rhombohedral SnSi₄C₃Ge₂ (space group R3m), pressure: 3 GPa
functional: DFT (PBEsol)
lattice constant a: 3.424 Å
lattice constant c: 43.83 Å
density: 4.615 g/cm³
mean distance to the nearest neighbour: 1.997 Å
shortest distance from Sn to its first shell of neighbours: 2.128 Å
longest distance from Sn to its first shell of neighbours: 2.128 Å

tetragonal Pt₃Ni₃Sn₂ (space group P4̄m2), -1.6% axial strain in the [110] direction
functional: DFT (PBEsol)
lattice constant a: 3.817 Å
lattice constant c: 7.835 Å
density: 14.53 g/cm³
mean distance to the nearest neighbour: 2.674 Å
shortest distance from Ni to its first shell of neighbours: 2.673 Å
longest distance from Ni to its first shell of neighbours: 2.771 Å